DFT results

r2SCAN+rVV10 on r2SCAN geometries gives one impact of a neutral 25 eV Ar atom on F-Si(100)(2×1) with one Si-F bond on each dimer atom (incident along the normal, on a line that passes 1.31 Å from Si 2.5 Å below the top and 0.63 Å from Si 3.9 Å below the top, slab at 0 K, at the moment of the greatest force on the projectile) (remark: not checked against measurements; one trajectory, not a mean) a potential energy (relative to the slab at rest and the projectile far away) of 9.93 eV.
HSE06-D3(BJ)//r2SCAN+rVV10 gives the reaction C5H9O2* + H* → tBuCOOH at a full inhibitor layer of pivalic acid (bound by tBuCOOH + NH2* → C5H9O2* + NH3; 3.4 per nm²) on a-Si3N4 with 4.3 NH2/nm² and 4.3 NH/nm² (surface cell area 1.16 nm²) (remark: r2SCAN+rVV10 missed its lab check on layers' densities and losses; its edge-sharing tetrahedra may be unusually reactive; one patch of a glass that a learned potential made; the slab has a lower form) a reaction energy (to the adsorbed products) of 1.67 eV, a reaction energy (to the separated products) of 3.92 eV and a desorption energy of the gaseous product of 2.25 eV.